compound, theory, result
cubic GeTe (100)/rhombohedral InF3 (11-20) stack, r2SCAN+rVV10, smallest cross-interface atomic separation 2.03 Å
monoclinic NbSe3 (001)/tetragonal ZnSnAs2 (110) stack, r2SCAN+rVV10, smallest cross-interface atomic separation 2.46 Å; interface dipole potential 0.54 eV
cubic C (111)/hexagonal WSe2 (0001) stack, r2SCAN+rVV10, smallest cross-interface atomic separation 3.09 Å
cubic ZrIr3 (100)/pyrochlore La2Sn2O7 (100) stack, r2SCAN+rVV10, smallest cross-interface atomic separation 1.99 Å